DFT results

compound, symmetry, functional, remark, enthalpy of formation [eV/atom]
tetragonal BaZn₂GeSn, I4mm, optPBE-vdW, -, -0.41
rhombohedral PdAu₂In₄, R-3m, AM05, doubtful: it includes the strain energy of another functional's geometry, -0.27
cubic ordered Mg₀.₈₇₅Zn₀.₁₂₅, Fm-3m, r2SCAN meta-GGA, -, 0.02
Ni2Ag2Zn, I4/mmm, HSE06 hybrid DFT, -, 0.03
tetragonal ordered Rb₀.₅K₀.₅LiSe, P4mm, PBEsol+D3(BJ), -, -1.38
tetragonal ScB₃N₄, P-4m2, HSE06 hybrid DFT, -, -0.87
hexagonal BaCd₃Se₄, P6₃/mmc, MACE-MPA-0 (machine-learned potential), -, -0.82
C2GeSi, P3m1, HSE06 hybrid DFT, doubtful: it includes the strain energy of another functional's geometry, 0.73
orthorhombic Mo₂CoP, Amm2, vdW-DF-cx, -, -0.32
rhombohedral CaZnBr₂, R-3m, WC, -, -1.26
tetragonal ordered Hf₀.₅Zr₀.₅Ag, P4mm, vdW-DF3-opt2, -, -0.15
cubic ordered LaSb₀.₇₅As₀.₂₅, Pm-3m, DFT (PBEsol), -, -1.29
cubic Hf₃ZrO, Pm-3m, BEEF-vdW, -, -1.04
Rb2ThAu2Te4, C2/m, r²SCAN+SOC, -, -1.03
ZrTiC, P-62m, HSE06 hybrid DFT, doubtful: it includes the strain energy of another functional's geometry, -0.38
rhombohedral BaSiF, R-3m, DFT-LDA, doubtful: it includes the strain energy of another functional's geometry, -2.18